First-principles data

| crystal | space group | system | theory | remark | result | observed |
|---|---|---|---|---|---|---|
| rhombohedral Ga₆InP₅As₂ | R3m, #160 | -1.5% uniaxial strain along [11-20] | DFT-PBEsol | - | softest optical mode frequency at q = 0 (negative if unstable) 32.77 cm^-1 | - |
| tetragonal Ga₂Ti₄VTa | I4/mmm, #139 | +2% biaxial strain in the (001) plane | DFT-PBEsol | - | softest optical mode frequency at q = 0 (negative if unstable) 60.99 cm^-1 | - |
| monoclinic Ca₂O₂Cl₃ | C2/m, #12 | -1% uniaxial strain along [100] | DFT-PBEsol | - | softest optical mode frequency at q = 0 (negative if unstable) 86.49 cm^-1 | - |
| cubic TaNb₃ | Fm3̄m, #225 | - | DFT (LDA) | - | softest optical mode frequency at q = 0 (negative if unstable) 148.0 cm^-1 | - |
| rhombohedral Sb₃Te₂ | R3̄m, #166 | - | PET-OMAD-S (machine-learned potential) | doubtful: it relaxed to a cell whose proportions differ from the given one's by over 8% | softest optical mode frequency at q = 0 (negative if unstable) 47.91 cm^-1 | - |
| tetragonal scheelite VBiO₄ | I4₁/a, #88 | +1% biaxial strain in the (001) plane | DFT-PBEsol | - | softest optical mode frequency at q = 0 (negative if unstable) 63.67 cm^-1; orientationally averaged electronic relative permittivity εr,∞ 7.203; static refractive index n(0) averaged over directions 2.684; extraordinary minus ordinary refractive index -0.215 | unstrained VBiO4 (phase not stated): refractive index = 2.45 (single crystal, at 670 nm, mean refractive index) |
| Ba2Ag2SeTeF2 | P4mm | - | DFT-PBEsol | - | softest optical mode frequency at q = 0 (negative if unstable) 43.93 cm^-1; orientationally averaged electronic relative permittivity εr,∞ 6.218; static refractive index n(0) averaged over directions 2.494 | - |
| TiVSi | P4/nmm | +2% uniaxial strain along [100] | DFT-PBEsol | - | softest optical mode frequency at q = 0 (negative if unstable) 163.2 cm^-1 | - |